Calculated properties

formula & system & method & remark & change in ionisation energy from the bare film (from the bulk band edge, mean of both faces) [eV] \\
\hline
free-standing (100) slab of antipolar orthorhombic (Pbca) Hf0.5Zr0.5O2 with 6 cation layers & indexed on a 10.0 × 5.2 × 5.1 Å cell, Hf and Zr in alternate planes, with 1 HF taken up on each face per 27 Å² cell & r²SCAN+rVV10 & not checked against measurements; the bare film is only metastable; sensitive to the arrangement of H & 0.40 \\
free-standing GeO2(001) (α-PbO2-type parent phase, Pbcn, No. 60, thickness of 6 cation layers) & indexed on a 4.3 × 5.3 × 4.8 Å cell, 2×1 cell, with 5 H2O taken up on each face per 46 Å² cell & one-shot HSE06 on r²SCAN+rVV10 orbitals and geometries & not checked against measurements; some molecules are loosely bound and turn easily; sensitive to the arrangement of H & -1.75 \\